Computed values

Task: estimate the r²SCAN result for the (110) surface of Sc4Ni5Zn (P4/mmm) (8.8 Å film).
Answer: avg. NN distance rNN 2.547 Å, slab thickness between the outermost nuclei 6.872 Å and separation of the closest pair of atoms 2.403 Å

Q: What does GGA-PBEsol give for In-site Pb (site 6 of 6) in ordered InP0.375As0.625 (Cm) (1 in every 16 substituted)?
A: The energy of substitution is 1.17 eV.

Q: What does r²SCAN give for Ti2Ag intermetallic (I4/mmm)?
A: The a-axis length is 2.932 Å and the c lattice constant is 11.92 Å.
In the lab, it shows a = 2.95 Å (MoSi2 type (C11b)).

Q: What does r2SCAN+rVV10 give for cobalt vanadium oxide (CoVO4) (C2/m) (remark: doubtful)?
A: The average electron effective mass is 1.44 m_0.

Task: estimate the GGA-PBEsol result for MgRhCuSn intermetallic (F-43m).
Answer: lowest q = 0 optical phonon frequency ν_opt (minus sign if imaginary) 104.4 cm^-1

Task: estimate the r2SCAN+D3(BJ)-ATM result for francium thallium tantalum oxide (Fr2TlTaO4) (Imm2).
Answer: one-third of the trace of the high-frequency dielectric tensor 3.404 and static refractive index n(0) averaged over directions 1.845

Q: What does optB88-vdW give for a neutral Te-on-Hf antisite defect in CHfTeZr (P-3m1) (cell size N_atoms = 32)?
A: The mean density of states in a window of roughly ±0.4 eV centred on EF is 0.290 states/eV per atom.

Task: estimate the MACE-MPA-0 (machine-learned potential) result for WNi3Ga2 intermetallic (P4/mmm).
Answer: volume 12.6 Å3/atom

Task: estimate the MACE-MPA-0 (machine-learned potential) result for a neutral Pd interstitial in La2ZrPd9 (P4/mmm) (24-atom cell, from the pure elements).
Answer: formation enthalpy 1.79 eV

Q: What does HSE give for Ti5Sn4 intermetallic (P63/mcm)?
A: The mean density of states in a window of roughly ±0.4 eV centred on EF is 0.523 states/eV per atom.

Q: What does r²SCAN give for La3In2 intermetallic (Immm)?
A: The formation enthalpy is -0.56 eV/atom.

Task: estimate the GGA-PBEsol result for Nb2Co2GaSb (I-42d).
Answer: θD from elastic constants 433.0 K

Task: estimate the r2SCAN-L result for WRu2Zn intermetallic (Fm-3m).
Answer: mean density of states in a window of roughly ±0.2 eV centred on EF 0.138 states/eV per atom

Task: estimate the r2SCAN+D4 result for the (100) surface plane of AlAsGaN (Pmn21) (d_slab = 8.7 Å).
Answer: calculated band gap 1.56 eV

Task: estimate the GGA-PBEsol result for ZnSnSb2 (I-42d).
Answer: Hill shear modulus 23.66 GPa, polycrystalline Young's modulus (Hill) 60.83 GPa, stiffness matrix element C11 68.52 GPa, stiffness matrix element C12 36.94 GPa, stiffness matrix element C13 36.18 GPa and stiffness matrix element C33 69.50 GPa

Q: What does GGA-PBEsol give for Ca4GeTe5 (I4)?
A: The strong-absorption onset (α = 10 μm⁻¹) is 1.832 eV, the reflectance R at λ = 589 nm is 28.44 %, the extinction coefficient k at 589 nm is 0.380, the n(193 nm) is 1.371 and the extinction coefficient k at 193 nm is 2.126.

Q: What does EV93 give for La8Zn intermetallic (I4/mmm)?
A: The mean density of states in a window of roughly ±0.2 eV centred on EF is 1.522 states/eV per atom.

Task: estimate the PBEsol+DMFT result for Ni4AgIn (F-43m) (remark: not the ground state).
Answer: long-time d-shell moment in the paramagnet (maximum over sites) 0.175 Bohr magnetons and instantaneous d-shell moment (maximum over sites) 1.003 Bohr magnetons

Q: What does vdW-DF-cx give for ZrAg4 intermetallic (Immm) (remark: doubtful: it includes the strain energy of another functional's geometry)?
A: The formation enthalpy is -0.05 eV/atom.

Task: estimate the r²SCAN result for WPd2Pt6 intermetallic (Immm).
Answer: mean density of states in a window of roughly ±0.4 eV centred on EF 0.834 states/eV per atom and mixing enthalpy with respect to I4/mmm WPt8 and I4/mmm WPd8 -12.62 meV atom⁻¹

Task: estimate the rVV10 result for a sheet of SbSeO (C2) (2 layers).
Answer: cleavage energy Ecl 0.53 J m⁻²

Q: What does GGA-PBEsol give for yttrium zirconium nitride (YZr4N4) (I4/m)?
A: The mean density of states in a window of roughly ±0.2 eV centred on EF is 0.342 states/eV per atom, the Hill shear modulus is 130.0 GPa, the polycrystalline Young's modulus (Hill) is 321.6 GPa, the stiffness matrix element C11 is 375.9 GPa, the stiffness matrix element C12 is 109.2 GPa and the stiffness matrix element C13 is 100.9 GPa.

Q: What does MS2 give for Bi substituting for Cu in CuZnO2 (P3m1) (11.1% Bi)?
A: The mean density of states in a window of roughly ±0.4 eV centred on EF is 0.608 states/eV per atom.

Task: estimate the r²SCAN result for barium terbium niobium oxide (Ba2TbNbO6) (I4/m).
Answer: highest spin moment of any atom 5.866 Bohr magnetons

Task: estimate the HSE result for TaNb2W2Mo intermetallic (Cmmm).
Answer: calculated band gap 0.00 eV

Task: estimate the r²SCAN result for a neutral Hf monovacancy (site 3 of 4) in C3Hf4N3Zr2 (Pmm2) (cell size N_atoms = 24).
Answer: average outward breathing displacement of the defect's nearest neighbours 0.116 Å and maximum host-atom displacement 0.145 Å

Task: estimate the GGA-PBEsol result for Pt substituting for V in A15 V3Pd (Pm-3n) (1 in 24).
Answer: mean density of states in a window of roughly ±0.4 eV centred on EF 1.242 states/eV per atom

Task: estimate the r²SCAN result for ordered PbSe0.5Te0.5 (P4/nmm).
Answer: a-axis length 4.505 Å and c lattice constant 12.72 Å

Task: estimate the EAM (force field) result for Ta8Pt intermetallic (Fmmm).
Answer: Hill shear modulus 62.96 GPa, polycrystalline Young's modulus (Hill) 170.0 GPa, Poisson's ratio (Hill) 0.350, polycrystalline P-wave velocity 4.014 km/s, isotropic aggregate VS 1.930 km/s and θD from elastic constants 246.8 K

Q: What does PET-OMat-S (machine-learned potential) give for Cr2Rh3 intermetallic (I4/mmm)?
A: The stiffness matrix element C44 is 154.4 GPa, the Poisson's ratio (Hill) is 0.228, the polycrystalline P-wave velocity is 5.782 km/s, the isotropic aggregate VS is 3.431 km/s and the θD from elastic constants is 479.2 K.

Q: What does r²SCAN give for the (100) surface plane of calcium rhodium cobalt phosphide (CaRhCoP2) (I-4m2) (d_slab = 7.8 Å)?
A: The mean density of states in a window of roughly ±0.2 eV centred on EF is 0.427 states/eV per atom and the highest spin moment of any atom is 0.002 Bohr magnetons.

Q: What does r2SCAN+rVV10 give for Ca2MgPt7P3 (I-4m2)?
A: The mean density of states in a window of roughly ±0.4 eV centred on EF is 0.303 states/eV per atom.